DFT results

At the WC level, tetragonal MoBaSe4 (I41/a) shows a hole effective mass m_h* harmonically averaged over directions of 0.784 m_0.

At the DFT-PBE level, body-centered cubic Tl shows a unit-cell edge length a of 3.972 Å, a density of 10.83 g/cm^3 and a mean distance to the closest neighbouring atom of 3.440 Å. Experiment gives it a = 3.88 Å (β, bcc) and a density of 11.75 g/cm³ (β, bcc, high-temperature phase, actual measurement temperature unclear).

According to DFT-PBEsol, hexagonal TiSiC2 (P63mc) (ε_biax = -2% in the (0001) plane) (remark: without LO-TO splitting) has an ω_max(Γ) of 807 cm-1.

According to PET-OMat-S (machine-learned potential), tetragonal Mn3Fe13 (P4/mmm) has a Hill-averaged shear modulus G_H of 82.67 GPa, a Hill Young's modulus E_H of 209.6 GPa, an elastic stiffness c11 of 224.9 GPa, an elastic stiffness c12 of 114.6 GPa, an elastic stiffness c13 of 113.7 GPa and an elastic stiffness c33 of 220.9 GPa.

According to DFT-PBEsol, monoclinic InSc4LaN6 (C2/m) has an average distance from the La site to its 6 nearest neighbors of 2.455 Å.

At the DFT-PBEsol level, half-Heusler BiPtHo (remark: doubtful) shows a spin polarization near the Fermi level of -84.01 %.

At the TPSS level, MgMnSe2 (P-4m2) shows a total magnetic moment per atom of 0.00 μB per atom.

At the revPBE level, orthorhombic tridymite (SiO2) (C2221) (ε_biax = +0.75% in the (001) plane) shows a calculated energy band gap of 6.43 eV. In experiments on unstrained SiO2 (phase not stated), the band gap is 9.0 eV (300 K).

At the AM05 level, Sb4P3As (Amm2) (on the lattice of In4P3As) shows a mean density of states in a window of roughly ±0.2 eV centred on E_F of 0.438 states/eV per atom.

At the DFT-PBEsol level, monoclinic HgCd5S6 (Cm) (ε_biax = +0.5% in the (001) plane) shows a maximum first-shell bond length around cadmium of 2.533 Å and an ε_zz (z normal to the (001) plane) of -0.466 %.

According to HSE06@PBE, a sheet of GeS has a calculated lowest direct bandgap of 2.048 eV.

At the DFT-r2SCAN level, monoclinic V2MoHfO8 (P2) shows a total magnetic moment per atom of 0.33 μB per atom.

At the HSE06@PBE level, rhombohedral SnSiO4 (R-3m) shows a calculated lowest direct bandgap of 3.506 eV.

At the MACE-MPA-0 (machine-learned potential) level, Co3NiTe4 (P2/m) shows an E_form of -0.11 eV per atom.

At the PET-OMat-S (machine-learned potential) level, hexagonal ReMoTe4 (P-6m2) (remark: doubtful: it includes the strain energy of another functional's geometry) shows an E_form of -0.03 eV per atom.

According to SCAN, TiVO4 (Cmmm) (remark: doubtful: it includes the strain energy of another functional's geometry) has an energy difference ΔE with respect to the Pmn21 phase of -52.01 meV per atom.